Computed values

According to r2SCAN, Sr(Ca) in Ca1 La1 P2 Pd5 [P4/mmm] (1 out of 4) has an electronic DOS in a window of about ±0.4 eV centered on the Fermi energy of 0.239 states/eV per atom. According to PBEsol, a neutral Ba interstitial in BaSr3Pd [I4mm] (25-atom cell) has an electronic DOS in a window of about ±0.4 eV centered on the Fermi energy of 0.871 states/eV per atom.